Relaxed structures from a DFT study of an adatom of S on the Se face on free-standing monolayer MoSSe (Janus 2H)

They can include metastable forms and reference structures, such as a clean host or a free molecule. Learned potentials proposed many of the starting structures, and made any amorphous part.

A slab (Mo36S37Se36, charge +1, net moment 1 μB), relaxed in HSE06:
109
Lattice="19.289 0 0 -9.6445 16.7047 0 0 0 19" pbc="T T F"
S 8.008 15.756 6.906
Se 0.009 1.858 8.876
Se 3.215 1.856 8.88
Se 6.43 1.858 8.875
Se 9.645 1.857 8.876
Se 12.855 1.857 8.879
Se 16.066 1.863 8.875
Se -1.609 4.634 8.878
Se 1.609 4.643 8.873
Se 4.824 4.639 8.875
Se 8.035 4.639 8.875
Se 11.25 4.641 8.876
Se 14.465 4.64 8.876
Se -3.215 7.425 8.871
Se 0.001 7.422 8.871
Se 3.214 7.422 8.872
Se 6.43 7.424 8.876
Se 9.644 7.422 8.876
Se 12.857 7.422 8.874
Se -4.822 10.207 8.871
Se -1.609 10.207 8.87
Se 1.608 10.209 8.87
Se 4.824 10.204 8.874
Se 8.035 10.204 8.878
Se 11.251 10.207 8.876
Se -6.435 12.994 8.877
Se -3.216 12.994 8.871
Se 0.001 12.992 8.87
Se 3.216 12.993 8.872
Se 6.431 12.985 8.875
Se 9.646 12.983 8.875
Se -8.032 15.783 8.876
Se -4.818 15.777 8.873
Se -1.609 15.777 8.872
Se 1.605 15.78 8.874
Se 4.816 15.782 8.876
Se 8.03 15.772 8.979
Mo 0.038 0.022 10.576
Mo 6.431 0.002 10.557
Mo 16.034 0.031 10.576
Mo 1.605 2.793 10.562
Mo 4.822 2.784 10.56
Mo 8.038 2.783 10.559
Mo 11.25 2.788 10.561
Mo 14.464 2.786 10.563
Mo 17.684 2.775 10.563
Mo -3.216 5.573 10.558
Mo 0 5.567 10.557
Mo 3.218 5.568 10.558
Mo 6.43 5.569 10.559
Mo 9.64 5.566 10.56
Mo 12.859 5.568 10.559
Mo 4.818 8.349 10.558
Mo 8.039 8.348 10.561
Mo -1.606 8.351 10.554
Mo 1.608 8.355 10.554
Mo 11.252 8.352 10.559
Mo 14.464 8.351 10.555
Mo -6.426 11.133 10.557
Mo -3.215 11.139 10.554
Mo -0.003 11.135 10.553
Mo 3.218 11.134 10.555
Mo 6.425 11.136 10.562
Mo 9.644 11.133 10.563
Mo -4.823 13.921 10.556
Mo -1.605 13.919 10.554
Mo 1.607 13.924 10.555
Mo 4.821 13.92 10.559
Mo 8.044 13.87 10.576
Mo 11.245 13.927 10.562
Mo -6.423 16.698 10.562
Mo -0.005 16.703 10.558
Mo 3.212 16.701 10.563
S 0.01 1.87 12.093
S 3.216 1.856 12.075
S 6.43 1.858 12.076
S 9.644 1.854 12.076
S 12.852 1.856 12.079
S 16.067 1.877 12.094
S -1.609 4.64 12.073
S 1.609 4.649 12.077
S 4.824 4.64 12.076
S 8.034 4.638 12.077
S 11.25 4.644 12.078
S 14.467 4.644 12.077
S -3.215 7.429 12.073
S 0.002 7.425 12.072
S 3.211 7.423 12.074
S 6.427 7.424 12.076
S 9.647 7.421 12.077
S 12.858 7.423 12.075
S -4.818 10.207 12.073
S -1.61 10.207 12.071
S 1.606 10.211 12.071
S 4.82 10.203 12.076
S 8.034 10.202 12.079
S 11.255 10.207 12.076
S -6.431 12.991 12.073
S -3.214 12.994 12.072
S 0.002 12.99 12.071
S 3.211 12.99 12.072
S 6.417 12.982 12.089
S 9.659 12.977 12.093
S -8.02 15.778 12.092
S -4.814 15.774 12.077
S -1.61 15.773 12.074
S 1.601 15.777 12.077
S 4.808 15.771 12.089
S 8.034 15.775 12.054
